Within r²SCAN, a neutral Ta-on-W antisite in Ta5W2 (R-3m) (28-atom cell) is found to have a DOS within ~0.4 eV of E_F of 0.935 states/eV per atom.
AuAg5In2 (Pbam) was studied in HSE06, where its DOS within ~0.4 eV of E_F equals 0.246 states/eV per atom.
Within WC, PdAu7 (Fm-3m) is found to have a DOS within ~0.4 eV of E_F of 0.304 states/eV per atom.
Hf3NbC2Si2 (P3m1) was studied in rSCAN, where its DOS within ~0.4 eV of E_F equals 0.395 states/eV per atom.
Within r2SCAN+D3(BJ)-ATM, a neutral Sr interstitial in SrRh2O6 (P-31m) (cell size N_atoms = 27) is found to have a DOS within ~0.4 eV of E_F of 0.453 states/eV per atom, a spin polarization around the Fermi energy of -47.76 %, a total spin magnetic moment of the cell of 9.953 Bohr magnetons and a maximum atom-resolved spin moment of 0.818 Bohr magnetons.
Within GGA-PBEsol, Nb4Ru8LiIn3 (Pm-3m) is found to have a DOS within ~0.4 eV of E_F of 0.603 states/eV per atom and an energy relative to the composition-weighted average of NbRu2Li and NbRu2In in their Fm-3m forms of 15.68 meV atom⁻¹.
MgPd4In3 (I4/mmm) was studied in HISS, where its DOS within ~0.4 eV of E_F equals 0.261 states/eV per atom.
YCoBN (P4/nmm) was studied in GGA-PBEsol, where its DOS within ~0.4 eV of E_F equals 0.350 states/eV per atom.
Within rev-vdW-DF2, a neutral Rh vacancy defect in CaRh4P3 (P4/mmm) (cell size N_atoms = 32) is found to have a DOS within ~0.4 eV of E_F of 0.403 states/eV per atom.
CrMn2InN (Cmmm) was studied in r²SCAN (remark: doubtful: the cell may not be fully relaxed), where its DOS within ~0.4 eV of E_F equals 0.569 states/eV per atom and its maximum atom-resolved spin moment equals 3.350 Bohr magnetons.
Within HSE03, a neutral C vacancy defect (next to 1 Ge and 3 Si) in GeSi3C (Cm) (cell size N_atoms = 40) is found to have a DOS within ~0.4 eV of E_F of 0.118 states/eV per atom.
Sc substituting for Ca in CaTi2O4 (Cmcm) (1 of 6 replaced) was studied in GGA-PBEsol, where its DOS within ~0.4 eV of E_F equals 0.447 states/eV per atom.
Within rMS-RPBEl, a neutral interstitial H atom in La6TaO12 (R-3) (cell size N_atoms = 38) is found to have a DOS within ~0.4 eV of E_F of 0.731 states/eV per atom.
Within r2SCAN-L, a neutral V vacancy (site 1 of 2) in V4C2PS (P-6m2) (32-atom cell) is found to have a DOS within ~0.4 eV of E_F of 0.555 states/eV per atom.
Within HSE06, a neutral Ca vacancy defect (14-fold site) in Ca3Pt3Cu (Cmcm) (cell size N_atoms = 42) is found to have a DOS within ~0.4 eV of E_F of 0.317 states/eV per atom.
Within GGA-PBEsol, Se substituting for Te in Cu3NiTe4 (P-43m) (1 of 16 replaced) is found to have a DOS within ~0.4 eV of E_F of 0.686 states/eV per atom.
In substituting for Ga in FePt9Ga2 (P4/mmm) (1 of 8 replaced) was studied in GGA-PBEsol (remark: not the ground state), where its DOS within ~0.4 eV of E_F equals 0.706 states/eV per atom, its spin polarization around the Fermi energy equals -1.56 %, its total spin magnetic moment of the cell equals 18.75 Bohr magnetons and its maximum atom-resolved spin moment equals 3.381 Bohr magnetons.
Pb substituting for In in La7In (Fm-3m) (1 of 4 replaced) was studied in HSE06, where its DOS within ~0.4 eV of E_F equals 1.202 states/eV per atom.
Within HSE06, Sn2AsTe (P-3m1) is found to have a DOS within ~0.4 eV of E_F of 0.396 states/eV per atom.
Within WC, a neutral Mg antisite on the Al site in MgY3Pd2CuAl2 (Amm2) (cell size N_atoms = 36) is found to have a DOS within ~0.4 eV of E_F of 0.637 states/eV per atom.
Bi substituting for Te (next to 3 Ir) in RhIr2Te6 (C2/m) (2.78% Bi doping) was studied in LDA, where its DOS within ~0.4 eV of E_F equals 0.327 states/eV per atom.
Within SG4, Cu substituting for Ru in RuO2 (Pa-3) (1 in 8) is found to have a DOS within ~0.4 eV of E_F of 0.582 states/eV per atom.
Within LDA, Li substituting for Mo in γ-molybdenum monocarbide (P-6m2) (1 of 18 replaced) is found to have a DOS within ~0.4 eV of E_F of 0.314 states/eV per atom.
Within GGA-PBEsol, a neutral Y vacancy defect (site 2 of 2) in Y6Sb5Se (C2/m) (cell size N_atoms = 36) is found to have a DOS within ~0.4 eV of E_F of 0.227 states/eV per atom.
Pb substituting for Bi in Ti6ZnBi (P-6m2) (1 of 6 replaced) was studied in HISS, where its DOS within ~0.4 eV of E_F equals 0.613 states/eV per atom.
Pt substituting for Ni in TiNi2Cu (P4/mmm) (12.5% Pt doping) was studied in r2SCAN-L, where its DOS within ~0.4 eV of E_F equals 0.526 states/eV per atom.
Within r²SCAN, TiTa2Mo (Immm) is found to have a DOS within ~0.4 eV of E_F of 1.094 states/eV per atom.
Cl substituting for S (site 2 of 3) in V2S3 (divanadium trisulfide) (P-1) (1 of 18 replaced) was studied in GGA-PBEsol, where its DOS within ~0.4 eV of E_F equals 0.607 states/eV per atom, its spin polarization around the Fermi energy equals 11.95 %, its total spin magnetic moment of the cell equals 6.364 Bohr magnetons and its maximum atom-resolved spin moment equals 1.564 Bohr magnetons.
Within r²SCAN, Al substituting for Sn in Sc4Au3Sn (R-3m) (1 in 4) is found to have a DOS within ~0.4 eV of E_F of 0.711 states/eV per atom.
Within mBEEF, a neutral Ga vacancy in BaMgZn2Ga2 (P-3m1) (24-atom cell) is found to have a DOS within ~0.4 eV of E_F of 0.433 states/eV per atom.
Within GGA-PBEsol, Pd2Bi (Cmc21) is found to have a DOS within ~0.4 eV of E_F of 0.361 states/eV per atom.
Within mTASK, a neutral interstitial H atom in Mg4AlSn (P4/mmm) (cell size N_atoms = 24) is found to have a DOS within ~0.4 eV of E_F of 0.262 states/eV per atom.